Computed values

## clean m-HfO2(-111), C atom (bonded to H, 2 C and Hf; one of 5 alike) of intact adsorbed HfCp(NMe2)3, adsorbed at a surface density of 0.76 × 10¹⁴ per cm²
r²SCAN ΔSCF on r²SCAN+rVV10 geometries results
remark: not checked against measurements
shift in carbon 1s binding energy from that of carbon bonded to H, 2 C and Hf in gaseous cyclopentadienyltris(dimethylamido)hafnium: -0.20 eV
initial-state part of the C 1s shift (relative to C bonded to H, 2 C and Hf in gaseous HfCp(NMe2)3): 0.71 eV
final-state (screening) part of the C 1s shift (relative to C bonded to H, 2 C and Hf in gaseous HfCp(NMe2)3): -0.91 eV

## the reaction Ti(CH2)* → Ti* + CH2* on Si-terminated C49-TiSi2(021) (axes a < c < b)
optB88-vdW//rev-vdW-DF2 results
remark: this method puts whole depositions too far uphill
surface reaction energy ΔE, each adsorbate in its own cell: -0.06 eV

## zinc blende Si0.5Ge0.5, Si vacancy paired with F in an interstitial position (V_Si–F_i), ordered compound, not a random alloy, M_tot(q = +1) = 0 μB, M_tot(q = 0) = 1 μB
HSE results
remark: the same atoms are lower as another defect
ε(+/0) − E_v: 0.33 eV
E_c − ε(+/0): 0.76 eV

## clean Ir(111) surface, surface Ir atom (bonded to 9 Ir, and to Cl of the adsorbate; level with the adsorbate-free surface's top heavy atom; one of 3 alike) beside the adsorbed product of the step AlCl3 → AlCl2* + Cl*, adsorbed at a surface density of 0.98 × 10¹⁴ per cm²
r²SCAN+rVV10 results
remark: the product may have lower forms
shortest Ir–Ir bond length: 2.63 angstrom
upper end of the Ir–Ir bond-length range: 2.81 angstrom
surface–adsorbate Ir–Cl bond length: 2.50 angstrom

## monoclinic ZrO2 (space group #14), Zr interstitial (Zr_i), charge +1, spin 1/2, about C1 symmetry, nucleus: Zr with 7 O at 2.13 to 2.44 Å and 2 Zr at 2.57 to 2.76 Å, part of the defect and with the most spin
r²SCAN on HSE06 geometries results
Voronoi atomic spin population ρ: 0.347 electrons

## clean Ru(0001) surface, reaction Ti(NMe2)4 → Ti(NMe2)3* + NMe2* (Ti(NMe2)4 = tetrakis(dimethylamido)titanium) at a full inhibitor layer of butanethiol (bound by BuSH → C4H9S* + ½ H2; 5.7 per nm²), less one molecule per cell,, in-plane cell area 1.57 nm², pressure of the gas 10 Pa
transition-state theory on optB88-vdW//r²SCAN+rVV10 results
remark: not checked against measurements; from a constrained structure, not a true saddle; the final products' energy is unknown; with estimated vibrations
lg(r_net / s⁻¹) per site, competing pathways excluded, T = 150 °C: -55.4
lg(r_net / s⁻¹) per site, competing pathways excluded, T = 250 °C: -46.2
lg(r_net / s⁻¹) per site, competing pathways excluded, T = 350 °C: -39.8

## Se⁺ + F⁻ ion-pair channel in gas-phase electron–SeF collisions
CCSD(T)//ωB97X-D3(BJ) results
remark: not checked against measurements
thermodynamic threshold energy at 0 K: 9.61 eV

## dissociation of adsorbed COOH into CO2* and H* on Al-terminated θ-CuAl2(001)
RPBE//rev-vdW-DF2 results
remark: not checked against measurements
surface reaction energy ΔE, each adsorbate in its own cell: -0.47 eV